Calculated properties

K1 O12 P1 S2 Sb2 in P$\bar{1}$, electrons as charge carriers by HSE06 + SOC => thermoelectric power (TEP) at 900 K with doping of 1e+18 per cubic centimetre -724 μV K⁻¹, thermoelectric power (TEP) at 900 K with doping of 1e+19 per cubic centimetre -526 μV K⁻¹, thermoelectric power (TEP) at 900 K with doping of 1e+20 per cubic centimetre -328 μV K⁻¹, thermoelectric power (TEP) at 900 K with doping of 1e+21 per cubic centimetre -134 μV K⁻¹
Mg1 S1 in R3m, electrons as charge carriers by HSE06 + SOC => thermoelectric power (TEP) at 900 K with doping of 1e+18 per cubic centimetre -469 μV K⁻¹, thermoelectric power (TEP) at 900 K with doping of 1e+19 per cubic centimetre -274 μV K⁻¹, thermoelectric power (TEP) at 900 K with doping of 1e+20 per cubic centimetre -110 μV K⁻¹
Ba3Si6O12N2 in P-3, holes by HSE06 + SOC => thermoelectric power (TEP) at 900 K with doping of 1e+18 per cubic centimetre 786 μV K⁻¹, thermoelectric power (TEP) at 900 K with doping of 1e+19 per cubic centimetre 588 μV K⁻¹, thermoelectric power (TEP) at 900 K with doping of 1e+20 per cubic centimetre 389 μV K⁻¹, thermoelectric power (TEP) at 900 K with doping of 1e+21 per cubic centimetre 189 μV K⁻¹
Ca2 O6 Rh1 Ta1 in P2$_{1}$/c, electrons as charge carriers by r2SCAN + SOC => thermoelectric power (TEP) at 900 K with doping of 1e+18 per cubic centimetre -749 μV K⁻¹, thermoelectric power (TEP) at 900 K with doping of 1e+19 per cubic centimetre -551 μV K⁻¹, thermoelectric power (TEP) at 900 K with doping of 1e+20 per cubic centimetre -354 μV K⁻¹, thermoelectric power (TEP) at 900 K with doping of 1e+21 per cubic centimetre -160 μV K⁻¹
ordered Hg$_{0.2}$Cd$_{0.8}$S in R3m, holes by HSE06 + SOC => thermoelectric power (TEP) at 900 K with doping of 1e+18 per cubic centimetre 667 μV K⁻¹, thermoelectric power (TEP) at 900 K with doping of 1e+19 per cubic centimetre 469 μV K⁻¹, thermoelectric power (TEP) at 900 K with doping of 1e+20 per cubic centimetre 273 μV K⁻¹, thermoelectric power (TEP) at 900 K with doping of 1e+21 per cubic centimetre 109 μV K⁻¹
N2 O6 Zn1 in R$\bar{3}$, holes by r2SCAN + SOC (remark: The holes are so heavy that they may hop rather than move in bands, which the calculation assumes) => thermoelectric power (TEP) at 900 K with doping of 1e+18 per cubic centimetre 837 μV K⁻¹, thermoelectric power (TEP) at 900 K with doping of 1e+19 per cubic centimetre 639 μV K⁻¹, thermoelectric power (TEP) at 900 K with doping of 1e+20 per cubic centimetre 440 μV K⁻¹, thermoelectric power (TEP) at 900 K with doping of 1e+21 per cubic centimetre 240 μV K⁻¹
CaZn2Sb2 in P-3m1, electrons by HSE06 + SOC => thermoelectric power (TEP) at 900 K with doping of 1e+18 per cubic centimetre -123 μV K⁻¹, thermoelectric power (TEP) at 900 K with doping of 1e+19 per cubic centimetre -253 μV K⁻¹, thermoelectric power (TEP) at 900 K with doping of 1e+20 per cubic centimetre -225 μV K⁻¹, thermoelectric power (TEP) at 900 K with doping of 1e+21 per cubic centimetre -77 μV K⁻¹
Pb1 Yb1 Zn1 in P6$_{3}$mc, holes by r2SCAN + SOC (remark: The undoped crystal's own electrons and holes change the coefficient by 10 μV/K or more up to 10²¹ per cm³ at 300 K, up to 10²¹ at 600 K and up to 10²¹ at 900 K, and the second set's often at heavier doping and lower temperature too. Those values, of which some even have their sign reversed, hang on the overlap, and on giving electrons and holes the same relaxation time. r2SCAN can close a real gap) => thermoelectric power (TEP) at 900 K with doping of 1e+18 per cubic centimetre -69 μV K⁻¹, thermoelectric power (TEP) at 900 K with doping of 1e+19 per cubic centimetre -69 μV K⁻¹, thermoelectric power (TEP) at 900 K with doping of 1e+20 per cubic centimetre -70 μV K⁻¹, thermoelectric power (TEP) at 900 K with doping of 1e+21 per cubic centimetre -75 μV K⁻¹
Hg1 O3 V1 in P$\bar{1}$, holes by HSE06 + SOC => thermoelectric power (TEP) at 900 K with doping of 1e+18 per cubic centimetre 694 μV K⁻¹, thermoelectric power (TEP) at 900 K with doping of 1e+19 per cubic centimetre 495 μV K⁻¹, thermoelectric power (TEP) at 900 K with doping of 1e+20 per cubic centimetre 297 μV K⁻¹, thermoelectric power (TEP) at 900 K with doping of 1e+21 per cubic centimetre 108 μV K⁻¹
spinel CdIn$_{2}$O$_{4}$, holes by HSE06 + SOC => thermoelectric power (TEP) at 900 K with doping of 1e+18 per cubic centimetre 934 μV K⁻¹, thermoelectric power (TEP) at 900 K with doping of 1e+19 per cubic centimetre 736 μV K⁻¹, thermoelectric power (TEP) at 900 K with doping of 1e+20 per cubic centimetre 537 μV K⁻¹, thermoelectric power (TEP) at 900 K with doping of 1e+21 per cubic centimetre 339 μV K⁻¹
La1 O7 Y1 Zr2 in Imma, electrons as charge carriers by HSE06 + SOC => thermoelectric power (TEP) at 900 K with doping of 1e+18 per cubic centimetre -606 μV K⁻¹, thermoelectric power (TEP) at 900 K with doping of 1e+19 per cubic centimetre -409 μV K⁻¹, thermoelectric power (TEP) at 900 K with doping of 1e+20 per cubic centimetre -218 μV K⁻¹, thermoelectric power (TEP) at 900 K with doping of 1e+21 per cubic centimetre -65 μV K⁻¹
Br4 Nb1 O1 Tl1 in C2, holes by HSE06 + SOC => thermoelectric power (TEP) at 900 K with doping of 1e+18 per cubic centimetre 632 μV K⁻¹, thermoelectric power (TEP) at 900 K with doping of 1e+19 per cubic centimetre 435 μV K⁻¹, thermoelectric power (TEP) at 900 K with doping of 1e+20 per cubic centimetre 246 μV K⁻¹, thermoelectric power (TEP) at 900 K with doping of 1e+21 per cubic centimetre 101 μV K⁻¹
Ga1 O4 Sc1 Zn1 in R3m, holes by HSE06 + SOC => thermoelectric power (TEP) at 900 K with doping of 1e+18 per cubic centimetre 824 μV K⁻¹, thermoelectric power (TEP) at 900 K with doping of 1e+19 per cubic centimetre 626 μV K⁻¹, thermoelectric power (TEP) at 900 K with doping of 1e+20 per cubic centimetre 428 μV K⁻¹, thermoelectric power (TEP) at 900 K with doping of 1e+21 per cubic centimetre 236 μV K⁻¹
Ba1 O6 Sc2 Sr2 in I4/mmm, holes by r2SCAN + SOC => thermoelectric power (TEP) at 900 K with doping of 1e+18 per cubic centimetre 747 μV K⁻¹, thermoelectric power (TEP) at 900 K with doping of 1e+19 per cubic centimetre 549 μV K⁻¹, thermoelectric power (TEP) at 900 K with doping of 1e+20 per cubic centimetre 353 μV K⁻¹, thermoelectric power (TEP) at 900 K with doping of 1e+21 per cubic centimetre 169 μV K⁻¹
Se in C222$_{1}$, holes by HSE06 + SOC => thermoelectric power (TEP) at 900 K with doping of 1e+18 per cubic centimetre 778 μV K⁻¹, thermoelectric power (TEP) at 900 K with doping of 1e+19 per cubic centimetre 579 μV K⁻¹, thermoelectric power (TEP) at 900 K with doping of 1e+20 per cubic centimetre 384 μV K⁻¹, thermoelectric power (TEP) at 900 K with doping of 1e+21 per cubic centimetre 201 μV K⁻¹
BaLaAuSe2S in Cmcm, electrons by HSE06 + SOC => thermoelectric power (TEP) at 900 K with doping of 1e+18 per cubic centimetre -627 μV K⁻¹, thermoelectric power (TEP) at 900 K with doping of 1e+19 per cubic centimetre -430 μV K⁻¹, thermoelectric power (TEP) at 900 K with doping of 1e+20 per cubic centimetre -240 μV K⁻¹, thermoelectric power (TEP) at 900 K with doping of 1e+21 per cubic centimetre -89 μV K⁻¹